## Ba3Sc2O6 (I4/mmm), neutral O vacancy, site 8g at 0 0.5 0.09, O-rich
r2SCAN results
unrelaxed defect formation energy: 6.84 eV

## (110)-oriented Sr<sub>3</sub>W<sub>2</sub>O<sub>9</sub> surface (C2/c), half a plane of O termination above O, W, SrO, half a plane of O and SrO, from the bulk band edges
HSE06 results
electron affinity χ: 3.1 eV

## InAsS<sub>3</sub> (Cmc2<sub>1</sub>), hydrogen interstitial defect (H<sub>i</sub>), growth conditions giving the lowest defect formation energy
r2SCAN+rVV10 with HSE06 band edges results
ΔH<sub>f</sub> (E<sub>F</sub> = E<sub>VBM</sub> + E<sub>g</sub>/2): 0.88 eV

## Ga<sub>3</sub>AlP<sub>4</sub> (I-42m), gallium vacancy (V<sub>Ga</sub>), Wyckoff position 4d (0, 0.5, 0.25)
r2SCAN with HSE06 band edges results
emission bandwidth at 300 K for hole capture by a center of charge 0: 0.37 eV

## Pb0.629Cd0.371Se (Fm-3m), random alloy
r2SCAN+rVV10 results
mean first-shell distance R for Pb–Se pairs: 3.04 Å
mean first-shell distance R for Cd–Se pairs: 2.89 Å

## (001)-oriented ZnInGaTeSe<sub>3</sub> surface (P1), half a plane of Te termination above Ga, from the bulk band edges
r2SCAN+rVV10 results
ionisation energy: 5.9 eV

## Ba<sub>2</sub>CaWN<sub>4</sub> (Fddd)
r2SCAN results
enthalpy of formation: -1.2 eV/atom

## Rh2O3(II)-type In<sub>2</sub>O<sub>3</sub>, carbon-for-oxygen substitution (C<sub>O</sub>), 8d site (0.15, 0.39, 0.4)
DD-RSH-CAM results
remark: further charges may be stable
(+1/0) level relative to the valence band maximum: 3.35 eV
(+1/0) level's depth below the conduction band minimum: 0.01 eV